First-principles data

crystal	symmetry	system	method	remark	result	observed
trigonal Ca2MgO3	P-3m1, no. 164	calcium vacancy (VCa)	r2SCAN with HSE06 band edges	-	emission width at 300 K (electron capture at charge -1) 0.68 eV	-
Y2NiRu	P4/mmm	(001) surface, ending in Ni over Y	r2SCAN	-	work function 4.14 eV	-
orthorhombic ordered Ga0.75Al0.25(021) slab	Cmmm, no. 65	top layer Ga3Al, then Ga3Al	r2SCAN	-	tensile surface stress averaged over directions 0.5 N/m	-
Mg2SnSiAs4	I-4	V on Sn's site	HSE06	-	transition level above valence band (0/-1) 0.59 eV; transition level below conduction band (0/-1) 1.30 eV	-
heidornite (B5Ca3ClH2Na2O18S2)	-	substitutional silicon impurity at the boron site (SiB), site 8f at 0.17 0.01 0.82, in the growth that favours it most	r2SCAN with HSE06 band edges	-	formation energy with Fermi level at valence band top (charge +1) -2.18 eV; formation energy with Fermi level at valence band top (charge 0) 3.88 eV; formation energy with Fermi level at valence band top (charge -1) 9.05 eV	-
tetragonal Ca4GeSe5(110) slab	I4, no. 79	top layer half a layer of GeSe, then CaSe	r2SCAN+rVV10	-	outer atoms move out from slab middle (Ge) -0.25 Å; outer atoms move out from slab middle (Se) -0.01 Å	-
AgAlO2	P63/mmc	Sr on Ag's site, in equilibrium with the phases into which the crystal would decompose	r2SCAN with HSE06 band edges	further charges may be stable	formation energy with Fermi level at valence band top (charge +1) 2.25 eV; formation energy with Fermi level at valence band top (charge 0) 5.02 eV	-
half-Heusler NiSnTh(110) slab	-	top layer NiSnTh, then NiSnTh, from the bulk band edges	r2SCAN	-	ionization energy 3.77 eV	-
quartz (O2Si)	P3_221, no. 154	complex of a substitutional carbon impurity at the silicon site and a substitutional arsenic impurity at the silicon site (CSi–AsSi)	PBE0	the host may rearrange around As_Si–C_Si(-1)	binding energy (positive if they attract) (As_Si(-1) + C_Si(0) → As_Si–C_Si(-1)) 1.47 eV	-
LaMg2Ni	Cmcm	(010) surface, ending in La over 2 Mg	r2SCAN	-	tensile surface stress averaged over directions 1.3 N/m	-
orthorhombic LaO12Y7(101) slab	I2_12_12_1, no. 24	top layer O, then YO, Y2O2, YO, O and Y, from the bulk band edges	HSE06	-	electron affinity 0.48 eV	-
monoclinic B36CSc2Si9(20-1) slab	Cm, no. 8	top layer 2 Sc, then Si, from the bulk band edges	r2SCAN	-	ionization energy 4.88 eV	-
Ca2B6O11	P21/c	neutral O vacancy, site 4e at 0.4 0.12 0.1, O-rich	r2SCAN	-	unrelaxed formation energy 6.98 eV; change of net moment 0.0 μB	-
zinc blende CdS(110) slab	-	top layer CdS, then CdS, from the bulk band edges	HSE06	-	ionization energy 6.64 eV	CdS (phase not stated): ionisation energy = 6.7 eV (single crystal, (110) face, 1x1 surface)
orthorhombic Br2Cl2CuRb2(110) slab	Cmce, no. 64	top layer Cl, then Br, from the bulk band edges	r2SCAN+rVV10	-	ionization energy 6.14 eV	-
beta-Ga2O3	C2/m	S on O's site next to interstitial Li	HSE06	S_O–Li_i(+5) may not be converged; S_O(+4) may not be converged; the host may rearrange around S_O(+4)	binding energy (positive if they attract) (S_O(+4) + Li_i(+1) → S_O–Li_i(+5)) -1.05 eV	-